Mo1 S4 Sn1 (P-6m2), -1% biaxial strain in the (0001) plane by LDA (VWN) (remark: doubtful: the gap is so narrow that the bands may be crossed or inverted) -> computed E_gap 0.02 eV
C3 Ge1 Si3 Sn1 (Cm), +0.5% biaxial strain in the (100) plane by PBE+D3(BJ) -> electronic density of states near the Fermi level (within about 0.2 eV) 0.098 states/eV per atom
GaAl (C2/m) by MACE-MPA-0 (machine-learned potential) -> mean atomic volume 17.3 Å^3/atom
C1 Se1 V6 Zn2 (P4/mmm) by DFT-PBEsol -> net spin moment 0.23 μB per atom